When Hf2ZrSiO8 in Amm2 is calculated with PBE, the volume per atom is 11 Å³/atom.

When rhombohedral SnGe in R3̄m (+2.25% uniaxial strain along [11-20]) is calculated with GFN1-xTB (tight binding), the volume per atom is 29 Å³/atom.

When cubic GeSiO₄ in F4̄3m is calculated with PBEsol (remark: doubtful), the directionally averaged hole effective mass (harmonic mean) is 1.673 m_e.

We ran PBEsol on orthorhombic lead titanate (PbTiO₃) in Amm2 (on the lattice of BaTiO3) and found that its me* is 0.89 m_e.

When a nanosheet of indium monoselenide (InSe) (+0.75% biaxial strain in its plane) is calculated with MS2, the IP is 6.1 eV.

We ran r2SCAN on HfSi3O8 in P-4m2 and found that its calculated VBM–CBM gap is 5.3 eV.

When full-Heusler Co₂FeAl (+1% uniaxial strain along [001]) is calculated with CHGNet 0.3.0 (machine-learned potential), the strain energy Es is 0.171 meV per atom and the stress along the uniaxial loading direction (positive for tension) is 0.423 GPa.

When hexagonal Cu₂AsCl in P6̄m2 (at 4 GPa) is calculated with PBE+D3(BJ), the electronic density of states near the Fermi level (within about 0.4 eV) is 0.269 states/eV per atom.

We ran PBE on trigonal MgZnSe₂ in P3m1 (+0.8% biaxial strain in the (0001) plane) and found that its static dielectric constant ε0 is 9.

We ran PBEsol+D3 on hexagonal Cd₂SSe in P6̄m2 (+2.4% biaxial strain in the (0001) plane) and found that its strain energy Es is 8.888 meV per atom and its mean in-plane stress (negative in compression) is 2.899 GPa.

When beta-silicon carbide (-1% biaxial strain in the (111) plane) is calculated with PET-OMat-S (machine-learned potential), the strain energy Es is 3.813 meV per atom and the mean in-plane stress (negative in compression) is -5.975 GPa.

When tetragonal Y₂VCrO₆ in P4/mmm is calculated with TPSS, the electronic density of states near the Fermi level (within about 0.2 eV) is 0.299 states/eV per atom, the spin polarization near EF is 50.13 % and the maximum spin magnetic moment on a single atom is 2.603 Bohr magnetons.